Within GGA-PBEsol, Ba₂Sr₃Pd in Immm, No. 71 (-0.8% isotropic strain within the (001) plane) is found to have an electronic density of states near the Fermi level (within about 0.2 eV) of 0.970 states/eV per atom, a total energy per atom referenced to zero strain of 0.604 meV/atom and an average in-plane stress (tensile positive) of -0.272 GPa. Within PBEsol+SOC, inverse Heusler Fe₂NiSi is found to have an electronic density of states near the Fermi level (within about 0.2 eV) of 0.977 states/eV per atom, a largest local magnetic moment (spin contribution) of 2.539 Bohr magnetons and a largest single-atom μ_orb (magnitude) of 0.051 Bohr magnetons. Within HSE06 hybrid DFT, TaAl in P2₁/m, No. 11 is found to have an electronic density of states near the Fermi level (within about 0.2 eV) of 0.346 states/eV per atom and a mean Fermi velocity ⟨vF⟩ of 5.451 10⁵ m/s. Within GGA-PBEsol, CdCuOS in P4/nmm, No. 129 (-0.75% isotropic strain within the (100) plane) is found to have an electronic density of states near the Fermi level (within about 0.2 eV) of 0.315 states/eV per atom, a total energy per atom referenced to zero strain of 0.553 meV/atom and an average in-plane stress (tensile positive) of -0.811 GPa. Mg₂Y₃Sc in P4/mmm, No. 123 (uniaxial strain ε = +3% along [100]) was studied in optB88-vdW, where its electronic density of states near the Fermi level (within about 0.2 eV) equals 1.613 states/eV per atom. Co₂IrSi₃ in P4/mmm, No. 123 was studied in HSE06 hybrid DFT, where its electronic density of states near the Fermi level (within about 0.2 eV) equals 0.259 states/eV per atom, its VRH shear modulus G equals 76.18 GPa, its aggregate Young's modulus Y (VRH) equals 208.6 GPa, its elastic stiffness coefficient c11 equals 362.4 GPa, its elastic stiffness coefficient c12 equals 244.4 GPa and its elastic stiffness coefficient c13 equals 163.2 GPa. Within r2SCAN meta-GGA, BaRuP in P4/nmm, No. 129 is found to have an electronic density of states near the Fermi level (within about 0.2 eV) of 0.571 states/eV per atom, an intraband plasma frequency ωp (isotropic average) of 2.397 eV, an in-plane Drude plasma frequency of 2.673 eV, a Drude plasma energy ħω_p along the c axis of 1.717 eV, a ρ0λ averaged over transport directions of 28.64 10⁻¹⁶ Ω m² and an in-plane ρ0 × λ (⊥ c) of 23.39 10⁻¹⁶ Ω m². Within HSE06 hybrid DFT, Mg₂NiAg in Fm3̄m, No. 225 is found to have an electronic density of states near the Fermi level (within about 0.2 eV) of 0.339 states/eV per atom and a mean Fermi velocity ⟨vF⟩ of 10.29 10⁵ m/s.